First-principles data

* PbTiO$_{3}$ (R3m, no. 160): HSE03 computed E$_{g}$ 3.4 eV
* ordered Sn$_{0.5}$Ge$_{0.5}$Se$_{2}$ (P2/m, no. 10), two-dimensional (2D) nanosheet, 1-layer slab: r2SCAN+D3(BJ) ionization potential (IP) 6.1 eV
* ZrPtSe2Te2 (Pm): PBE+D3(BJ) atomic volume 24 A^3/atom
* CaSc$_{2}$CO$_{2}$ (I4/mmm, no. 139), (1 0 0) face, 5.9 Å thick: PBE surface energy 1.2 J/m^2